DFT-PBE run on Fe2O3 (R-3c), -3% biaxial strain in the (0001) plane, other dimensions held finished: net spin moment = 0.4 Bohr magnetons per atom; vs experimental value: unstrained Fe2O3 (α (hematite), R-3c): saturation moment per atom 0.002 μB (in a saturating field, along perpendicular to [111], weak ferromagnetic moment of canted antiferromagnet)